Calculated properties

| Crystal | Symmetry | Case | Functional | Ionization potential [eV] |
|---|---|---|---|---|
| CaTlI3 | P21/m, monoclinic | two-dimensional crystal, number of layers: 2 | HISS+SOC | 6.50 |
| scheelite-type scandium vanadate(001) slab | - | film 5.3 angstroms in thickness | PBEsol | 7.84 |
| Mg2Cd3Se2Te3(100) slab | I-4m2, tetragonal | film 4.5 angstroms in thickness | optPBE-vdW | 5.79 |
| gadolinium niobate(001) slab | I41/a, tetragonal | film 8.3 angstroms in thickness | HSE06 | 8.19 |
| BaPdO3 | C2/m | (100) surface, 4.9 Å film | r²SCAN | 3.66 |
| Cd3Zn2S5 | C2 | (100) surface, 13.4 Å film | PBEsol | 6.05 |
| BaCuBiTe3(010) slab | P21/m, monoclinic | film 13.2 angstroms in thickness | HLE16 | 5.53 |
| Zr3TiS8 | R-3m, rhombohedral | two-dimensional crystal, 1 ML | r²SCAN+D3(BJ) | 6.63 |
| sodium peroxide(11-20) slab | P63/mmc, hexagonal | film 5.5 angstroms in thickness | TASK | 2.90 |
| K2S3 | Cmc21 | (100) surface, 7.2 Å film | LDA | 4.48 |
| Pb3CdSeTe3(010) slab | Amm2, orthorhombic | film 13.2 angstroms in thickness | r²SCAN | 4.79 |
| Rb5ClI4(001) slab | Immm, orthorhombic | film 12.7 angstroms in thickness | HSE06 | 5.57 |